compound & space group & method & remark & N(E) within ~0.2 eV of E$_F$ [states/eV per atom] & near-E$_F$ spin polarization [%] \\
\hline
trigonal VSnS$_4$ & #164 & r2SCAN+rVV10 & doubtful & 0.290 & 92.72 \\